Calculated properties

IrGaGe2 (Cmcm, No. 63); r2SCAN meta-GGA; nearest neighbours (Ge–Ge): 2.49 Å; nearest neighbours (Ir–Ga): 2.51 Å
Dy2CdGe4O12 (P-1, No. 2); r2SCAN meta-GGA; nearest neighbours (Ge–O): 1.72 Å; nearest neighbours (Cd–O): 2.20 Å; nearest neighbours (Dy–O): 2.25 Å
BaCaZnTe3 (Cmcm, No. 63); r2SCAN+rVV10; nearest neighbours (Zn–Te): 2.64 Å; nearest neighbours (Ca–Te): 3.11 Å; nearest neighbours (Ba–Te): 3.51 Å
Y3Mg3Rh2Ga (P-62m, No. 189); r2SCAN meta-GGA; nearest neighbours (Mg–Ga): 2.75 Å; nearest neighbours (Mg–Rh): 2.79 Å; nearest neighbours (Y–Rh): 3.01 Å
NaLiY2S4 (Imma); r2SCAN meta-GGA; nearest neighbours (Y–S): 2.73 Å; nearest neighbours (Li–S): 2.82 Å; nearest neighbours (Na–S): 2.84 Å
Tl2MnTe3O12 (R-3m, No. 166); r2SCAN meta-GGA; nearest neighbours (Mn–O): 1.88 Å; nearest neighbours (Te–O): 1.88 Å; nearest neighbours (Tl–O): 2.98 Å
YSc14Zr (P4/mmm, No. 123); r2SCAN meta-GGA; nearest neighbours (Sc–Zr): 3.21 Å; nearest neighbours (Sc–Sc): 3.22 Å; nearest neighbours (Y–Sc): 3.29 Å
PbSn(AsO4)2 (C2/m, No. 12); r2SCAN meta-GGA; nearest neighbours (As–O): 1.65 Å; nearest neighbours (Sn–O): 2.01 Å; nearest neighbours (Pb–O): 2.56 Å